Calculated properties

| compound | symmetry | system | functional | D(E) averaged from about 0.4 eV below to about 0.4 eV above E_F [states/eV per atom] |
|---|---|---|---|---|
| NiCoMo2P2 | No. 189 | at 4.5 GPa | RPBE | 0.629 |